DFT results

Task: estimate the G0W0@r2SCAN result for Ga3Ti5B in P6_3/mcm.
Answer: lifetime of electrons at 2 eV by G0W0 4.4 fs, inelastic mean free path of electrons at 2 eV by G0W0 0.6 nm, inelastic mean free path of electrons at 5 eV by G0W0 0.3 nm, lifetime of holes at 2 eV by G0W0 3.7 fs and inelastic mean free path of holes at 2 eV by G0W0 0.8 nm

Task: estimate the G0W0@r2SCAN result for Sc3Si2 in P4/mbm.
Answer: lifetime of electrons at 2 eV by G0W0 3.6 fs, inelastic mean free path of electrons at 2 eV by G0W0 0.9 nm, inelastic mean free path of electrons at 5 eV by G0W0 0.2 nm, lifetime of holes at 2 eV by G0W0 3.7 fs and inelastic mean free path of holes at 2 eV by G0W0 1.4 nm

Q: What does G0W0@r2SCAN give for Pd4Cr in I4/m?
A: The lifetime of electrons at 2 eV by G0W0 is 5.3 fs, the inelastic mean free path of electrons at 2 eV by G0W0 is 2.1 nm, the inelastic mean free path of electrons at 5 eV by G0W0 is 0.95 nm, the lifetime of holes at 2 eV by G0W0 is 2.0 fs and the inelastic mean free path of holes at 2 eV by G0W0 is 0.4 nm.

Task: estimate the G0W0@r2SCAN result for Ag11Sr3 in Immm.
Answer: lifetime of electrons at 2 eV by G0W0 6.4 fs, inelastic mean free path of electrons at 2 eV by G0W0 2.5 nm, inelastic mean free path of electrons at 5 eV by G0W0 0.6 nm, lifetime of holes at 2 eV by G0W0 6.4 fs and inelastic mean free path of holes at 2 eV by G0W0 4.2 nm

Task: estimate the G0W0@r2SCAN result for Sc2Pd in Fd-3m.
Answer: lifetime of electrons at 2 eV by G0W0 3.3 fs, inelastic mean free path of electrons at 2 eV by G0W0 0.4 nm, inelastic mean free path of electrons at 5 eV by G0W0 0.1 nm, lifetime of holes at 2 eV by G0W0 3.2 fs and inelastic mean free path of holes at 2 eV by G0W0 0.9 nm

Task: estimate the G0W0@r2SCAN result for AlMoZr in Imma (start: r²SCAN).
Answer: lifetime of electrons at 2 eV by G0W0 5.6 fs, inelastic mean free path of electrons at 2 eV by G0W0 2.09 nm, lifetime of holes at 2 eV by G0W0 4.2 fs, inelastic mean free path of holes at 2 eV by G0W0 1.1 nm and inelastic mean free path of electrons at 5 eV by G0W0 0.5 nm

Q: What does G0W0@r2SCAN give for B2 CdCa?
A: The lifetime of electrons at 2 eV by G0W0 is 7.0 fs, the inelastic mean free path of electrons at 2 eV by G0W0 is 3.3 nm, the inelastic mean free path of electrons at 5 eV by G0W0 is 0.6 nm, the lifetime of holes at 2 eV by G0W0 is 2.3 fs and the inelastic mean free path of holes at 2 eV by G0W0 is 1.7 nm.

Q: What does G0W0@r2SCAN give for B1 TiC?
A: The lifetime of electrons at 2 eV by G0W0 is 19.5 fs, the inelastic mean free path of electrons at 2 eV by G0W0 is 10.9 nm, the inelastic mean free path of electrons at 5 eV by G0W0 is 2.2 nm, the lifetime of holes at 2 eV by G0W0 is 16.9 fs and the inelastic mean free path of holes at 2 eV by G0W0 is 9.94 nm.

Q: What does G0W0@r2SCAN give for Sr2Ge3 in Cmcm?
A: The lifetime of electrons at 2 eV by G0W0 is 5.0 fs, the inelastic mean free path of electrons at 2 eV by G0W0 is 2.6 nm, the inelastic mean free path of electrons at 5 eV by G0W0 is 0.9 nm, the lifetime of holes at 2 eV by G0W0 is 4.7 fs and the inelastic mean free path of holes at 2 eV by G0W0 is 1.4 nm.

Q: What does G0W0@r2SCAN give for Ni2Mg2Ge in C2/c (start: r²SCAN)?
A: The lifetime of electrons at 2 eV by G0W0 is 6.6 fs, the inelastic mean free path of electrons at 2 eV by G0W0 is 4.5 nm, the lifetime of holes at 2 eV by G0W0 is 4.7 fs, the inelastic mean free path of holes at 2 eV by G0W0 is 0.4 nm and the inelastic mean free path of electrons at 5 eV by G0W0 is 1.6 nm.

Task: estimate the G0W0@r2SCAN result for ZrSc2N3 in Immm.
Answer: lifetime of electrons at 2 eV by G0W0 7.0 fs, inelastic mean free path of electrons at 2 eV by G0W0 5.1 nm, inelastic mean free path of electrons at 5 eV by G0W0 1.0 nm, lifetime of holes at 2 eV by G0W0 19.0 fs and inelastic mean free path of holes at 2 eV by G0W0 9.2 nm

Q: What does G0W0@r2SCAN give for PdRuSr4 in C2/c (start: r²SCAN)?
A: The lifetime of electrons at 2 eV by G0W0 is 3.9 fs, the inelastic mean free path of electrons at 2 eV by G0W0 is 0.8 nm, the lifetime of holes at 2 eV by G0W0 is 3.4 fs, the inelastic mean free path of holes at 2 eV by G0W0 is 0.4 nm and the inelastic mean free path of electrons at 5 eV by G0W0 is 0.2 nm.